Calculated properties

We ran r2SCAN+U on triclinic MnO₆SbZn₂ in #1 and found that its average volume per atom is 10.7 Å³ per atom. We ran r2SCAN on rhombohedral AlLa₄MgZn₂ in #166 and found that its occupation n_3p per Al atom is 2.1 and its centroid of the occupied Al 3p PDOS (E_F = 0) is -1.27 eV.